{"compound": "thermal ALD NiSi (substrate: NiSi(111), termination: Ni/Si, pulse order: Ni(iPr-dad)2, SiH₂I₂)", "system": "doses: 10 Pa for 2 s then 100 Pa for 10 s, with 5 s purges, iPr-dad: 1,4-diisopropyl-1,4-diazabutadiene", "method": "a mean-field microkinetic model on RPBE//rev-vdW-DF2 (worse than guessing on published processes)", "remark": "this model missed its lab check; growth from the precursor alone may be false; the model has no sink for the precursor's carbon, so any that stays limits growth; some by-products' volatility is assumed; no growth of NiSi; that may be false, as this functional puts deposition too far uphill", "net Ni growth per cycle (200 °C) [atoms/nm²]": 0.00, "net Si growth per cycle (200 °C) [atoms/nm²]": 0.00}
{"compound": "a-Al₂O₃ with a surface OH coverage of 7.2 per nm²", "system": "PH3 adsorbed, 1.11 nm² supercell", "method": "optB88-vdW//r2SCAN+rVV10", "remark": "not checked against measurements; includes a surface proton's move; one patch of a glass that a learned potential made; the slab has a lower form", "molecular adsorption energy (negative if bound) [eV]": -0.51}
{"compound": "amorphous In-Ga-O with In:Ga = 1:5", "system": "O atom (bonded to 2 In and 1 Ga at 1.85 to 2.24 Å), defect-free, melt-quenched sample 2", "method": "LAK on r2SCAN geometries", "remark": "such values missed their lab check; a learned potential made the glass", "quadrupole coupling C_Q of ¹⁷O [MHz]": 4.49}
{"compound": "gaseous Ge(iPr)Cl3⁻", "system": "doublet, anion of: trichloro(isopropyl)germane", "method": "ωB97X-D3(BJ)", "largest Cl-Ge-Cl angle [degrees]": 150}
{"compound": "a-SiO₂ with a surface OH coverage of 4.1 per nm²", "system": "reaction O-H* + HfCl4 → O-HfCl3* + HCl at a full inhibitor layer of CF3COOH (bound by CF3COOH + OH* → C2O2F3* + H2O; 3.4 per nm²), less one molecule per cell,, 1.45 nm² supercell", "method": "rev-vdW-DF2//r2SCAN+rVV10", "remark": "not checked against measurements; one patch of a glass that a learned potential made; the slab has a lower form", "transition-state energy (relative to the separated reactants) [eV]": -0.13, "activation barrier (from the adsorbed state) [eV]": 0.49, "shift of the transition-state energy by the inhibitor (inhibited less uninhibited surface, each at its best site) [eV]": 0.33, "reaction energy (from the separated reactants to the adsorbed products) [eV]": -0.24, "reaction energy (from the separated reactants to the separated products) [eV]": -0.25}
{"compound": "gaseous Cu(nacnac)(NH3)", "system": "name: ammine(N,N'-dimethyl-2,4-pentanediiminato)copper", "method": "ωB97M-V without VV10//ωB97X-D3(BJ)", "dipole moment [D]": 4.72}
{"compound": "carbon solute at the Σ7 CSL symmetric tilt boundary (321)[1̄11] in fcc rhodium", "system": "most energetically favourable interstice, solute density of one atom per 0.81 nm²", "method": "r2SCAN", "remark": "this method missed its lab check", "segregation energy from an interstitial site in bulk Rh (negative if bound) [eV]": -0.45}
{"compound": "clean GaN(0001) with N adatoms, strained by +1.5% in its plane", "system": "reaction 2 N (adatoms) → N2(g) (desorption of a group V dimer) at two adatoms in neighbouring hollows (bare N and bare N), not counting the cost of moving one adatom there from the 2×2 pattern, 1.08 nm² cell", "method": "rev-vdW-DF2//r2SCAN+rVV10", "remark": "not checked against measurements", "reaction energy (to the separated products) [eV]": -0.41}